When the V_O-Y_Hf complex in monoclinic HfO2 (O site, CN = 3 (Hf), d_avg = 2.08 Å, M = 1 μB (q = 0), 0 μB (q = -1)) is calculated with DD-r2SCAN, the ε(0/−1) − Ev is 5.05 eV and the Ec − ε(0/−1) is 1.53 eV.

We ran DFT (r2SCAN) on the V_Si-Sc_Si complex in 4H-SiC (P6_3mc, hexagonal) (on two quasi-cubic Si lattice sites, total spin moment 2 μB in the -1 charge state and 3 μB in the -2 charge state, a metastable rather than ground state in the -2 charge state) (remark: the same atoms are lower as another defect; the spin is unsure; the pair isn't bound at some charges; this method missed its lab check) and found that its ε(−1/−2) − Ev is 1.46 eV and its Ec − ε(−1/−2) is 1.15 eV.